Calculated properties

According to r2SCAN meta-GGA, La4N3F (space group R-3m) has a B0 of 105 GPa. At the r2SCAN meta-GGA level, the Ca-Pd-Cu compound Ca3PdCu (space group R3) shows a V/N of 26 Å^3/atom. According to r2SCAN meta-GGA, the barium tin oxide BaSnO2 (space group P21/c) has a formation energy from the elements of -2.2 eV per atom. According to r2SCAN meta-GGA, the (001) surface plane of barium rhodium silicide BaRh2Si9 (space group C2/c) has a surface energy per unit area of 1.2 J/m^2. At the r2SCAN meta-GGA level, Ca2SiN2 (space group P42/mbc) (no spin) shows a V/N of 15 Å^3/atom. According to a fit to the RPA's screening (on r2SCAN's bands), Ga8SnSi7O28 (space group P1) has an inverse screening length μ of 1.42 Å⁻¹. At the r2SCAN meta-GGA level, TbAgTe2 (space group P-421m) (remark: 4f moments left out) shows a net magnetic moment μ of 0.0 μB/atom. According to r2SCAN+rVV10, VSn7Zn8Ag16Te8S24 (space group Cm) has a maximum local magnetic moment of 1.17 Bohr magnetons, a magnetization of 0.00 T and a lowest energy among non-FM spin configurations, referenced to FM of -1 meV per magnetic atom.